Calculated properties

Ga4Sb3P (space group P-43m), +1% biaxial strain in the (001) plane by PBEsol → near-Fermi-level density of states (DOS, window half-width ≈ 0.2 eV) 0.021 states/eV per atom, energy relative to the unstrained structure 1.114 meV/atom, half-trace of the in-plane stress tensor (compression negative) 0.903 GPa
W (space group Im-3m, #229) by vdW-DF-cx → near-Fermi-level density of states (DOS, window half-width ≈ 0.2 eV) 0.450 states/eV per atom, average vF 8.253 10⁵ m/s
RhNiAl2 intermetallic (space group P4/mmm, #123) by PW91 → near-Fermi-level density of states (DOS, window half-width ≈ 0.2 eV) 0.439 states/eV per atom, average vF 4.497 10⁵ m/s, GH 80.40 GPa, isotropic Young's modulus in the Voigt–Reuss–Hill (VRH) scheme 209.8 GPa, single-crystal elastic constant C11 250.3 GPa, single-crystal elastic constant C12 136.6 GPa
Ti3CN2 (space group Immm, #71), under biaxial strain of -1.6% in the (001) plane by PBE → near-Fermi-level density of states (DOS, window half-width ≈ 0.2 eV) 0.354 states/eV per atom, energy relative to the unstrained structure 9.722 meV/atom, half-trace of the in-plane stress tensor (compression negative) -10.07 GPa
InGaNAs (space group R3m, #160), +2% [0001] uniaxial strain, lateral dimensions fixed by PW91 → near-Fermi-level density of states (DOS, window half-width ≈ 0.2 eV) 0.122 states/eV per atom
ordered Ga0.75In0.25N (space group I4/mmm, #139) by AM05 (remark: doubtful) → near-Fermi-level density of states (DOS, window half-width ≈ 0.2 eV) 0.029 states/eV per atom
PtNi3Ge2Si2 (space group Pm, #6), under biaxial strain of +1.2% in the (100) plane by AM05 → near-Fermi-level density of states (DOS, window half-width ≈ 0.2 eV) 0.312 states/eV per atom, energy relative to the unstrained structure 2.878 meV/atom, half-trace of the in-plane stress tensor (compression negative) 2.838 GPa
Ni2AuAlSb2 (nickel gold aluminum antimonide) (space group R3m, #160), under biaxial strain of -2.4% in the (0001) plane by PBEsol → near-Fermi-level density of states (DOS, window half-width ≈ 0.2 eV) 0.384 states/eV per atom, energy relative to the unstrained structure 8.993 meV/atom, half-trace of the in-plane stress tensor (compression negative) -3.505 GPa
CoCuAl2 intermetallic (space group P4/mmm, #123) by PBE → near-Fermi-level density of states (DOS, window half-width ≈ 0.2 eV) 0.375 states/eV per atom, average vF 5.691 10⁵ m/s, spin polarisation near the Fermi level 1.69 %, largest atomic spin magnetic moment 0.506 Bohr magnetons
Cu2CdSnO4 (copper cadmium tin oxide) (space group I4mm, #107), external pressure of 5 GPa by optB88-vdW → near-Fermi-level density of states (DOS, window half-width ≈ 0.2 eV) 0.387 states/eV per atom
CrMn3Ge4 (chromium manganese germanide) (space group R3, #146), uniaxially strained by -1.2% along [0001] by PBEsol → near-Fermi-level density of states (DOS, window half-width ≈ 0.2 eV) 0.765 states/eV per atom, spin polarisation near the Fermi level 21.19 %, largest atomic spin magnetic moment 2.028 Bohr magnetons
La3Mg (space group Pm-3m) by PBEsol (remark: doubtful) → near-Fermi-level density of states (DOS, window half-width ≈ 0.2 eV) 1.284 states/eV per atom, average vF 3.326 10⁵ m/s
Pb2Si3C3Sn2 (space group P3m1, #156) by PBEsol → near-Fermi-level density of states (DOS, window half-width ≈ 0.2 eV) 0.323 states/eV per atom
ordered Co2Hf0.5Zr0.5Si2 (space group C2/m, #12), under biaxial strain of -1% in the (100) plane by PBE → near-Fermi-level density of states (DOS, window half-width ≈ 0.2 eV) 0.486 states/eV per atom, energy relative to the unstrained structure 2.873 meV/atom, half-trace of the in-plane stress tensor (compression negative) -3.549 GPa
AgAuSn intermetallic (space group I4/mmm, #139) by RPBE → near-Fermi-level density of states (DOS, window half-width ≈ 0.2 eV) 0.343 states/eV per atom
NbWSSe3 (space group P3m1, #156), under biaxial strain of +1% in the (0001) plane by PBE+D3(BJ) → near-Fermi-level density of states (DOS, window half-width ≈ 0.2 eV) 0.496 states/eV per atom, energy relative to the unstrained structure 2.522 meV/atom, half-trace of the in-plane stress tensor (compression negative) 2.181 GPa
Si2CGe (space group P3m1, #156) by LAK → near-Fermi-level density of states (DOS, window half-width ≈ 0.2 eV) 0.123 states/eV per atom
AgGaTe2 (space group R3m) by LDA → near-Fermi-level density of states (DOS, window half-width ≈ 0.2 eV) 0.585 states/eV per atom, average vF 6.275 10⁵ m/s
HfNbCN (space group P-6m2, #187) by r2SCAN → near-Fermi-level density of states (DOS, window half-width ≈ 0.2 eV) 0.396 states/eV per atom, average vF 6.049 10⁵ m/s
B2 W0.5Mo0.5 by SCAN → near-Fermi-level density of states (DOS, window half-width ≈ 0.2 eV) 0.454 states/eV per atom, average vF 6.792 10⁵ m/s, direction-averaged Drude plasma frequency 7.403 eV, product of resistivity and electron mean free path, averaged over directions 7.187 10⁻¹⁶ Ω m²
cubic LaTiO3 (space group Pm-3m, #221) by optB88-vdW → near-Fermi-level density of states (DOS, window half-width ≈ 0.2 eV) 0.433 states/eV per atom
ZrCuSi2 (zirconium copper silicide) (space group P4/nmm, #129), under biaxial strain of -2% in the (001) plane by PBE → near-Fermi-level density of states (DOS, window half-width ≈ 0.2 eV) 0.360 states/eV per atom
Rb2WCl6 (rubidium tungsten chloride) (space group Fm-3m, #225) by PBE → near-Fermi-level density of states (DOS, window half-width ≈ 0.2 eV) 1.338 states/eV per atom
TiCo2Hg (space group Fm-3m), on the lattice of TiCo2Sn by PBE (remark: doubtful) → near-Fermi-level density of states (DOS, window half-width ≈ 0.2 eV) 0.418 states/eV per atom
ordered Hf0.25Zr0.75 (space group P6_3/mmc, #194), under biaxial strain of -1.6% in the (0001) plane by BLYP → near-Fermi-level density of states (DOS, window half-width ≈ 0.2 eV) 0.997 states/eV per atom
MoTeSe, nanosheet by PBEsol (remark: doubtful) → near-Fermi-level density of states (DOS, window half-width ≈ 0.2 eV) 0.341 states/eV per atom
ordered Mg0.5Zn0.5La3 (space group P4/mmm, #123) by PBEsol → near-Fermi-level density of states (DOS, window half-width ≈ 0.2 eV) 1.218 states/eV per atom
WN (space group Fm-3m) by PBE → near-Fermi-level density of states (DOS, window half-width ≈ 0.2 eV) 0.651 states/eV per atom, average vF 8.302 10⁵ m/s, energy relative to wurtzite 399.2 meV/atom
fcc Pd by TPSS → near-Fermi-level density of states (DOS, window half-width ≈ 0.2 eV) 2.139 states/eV per atom, average vF 2.869 10⁵ m/s
CoCuAl3 (space group I4mm), -1% biaxial strain in the (001) plane by PBE → near-Fermi-level density of states (DOS, window half-width ≈ 0.2 eV) 0.431 states/eV per atom, energy relative to the unstrained structure 1.489 meV/atom, half-trace of the in-plane stress tensor (compression negative) -1.261 GPa
TaVCSi (space group R3m, #160), under biaxial strain of +0.75% in the (0001) plane by PBE → near-Fermi-level density of states (DOS, window half-width ≈ 0.2 eV) 0.888 states/eV per atom, average vF 3.525 10⁵ m/s, energy relative to the unstrained structure 0.890 meV/atom, half-trace of the in-plane stress tensor (compression negative) 1.714 GPa
TiNbMo2N4 (titanium niobium molybdenum nitride) (space group Cm, #8), external pressure of 3 GPa by LDA → near-Fermi-level density of states (DOS, window half-width ≈ 0.2 eV) 0.444 states/eV per atom